Computed values

Compound & Symmetry & Method & Calculated DD-RSH-CAM direct–fundamental gap difference E$_g$,dir − E$_g$ [eV] \\
\hline
ZnBe$_2$Si$_3$N$_6$ & C2 & DD-RSH-CAM with spin-orbit coupling & 0.38 \\
orthorhombic niobium oxyphosphate & Pnma & DD-RSH-CAM with spin-orbit coupling & 0.00 \\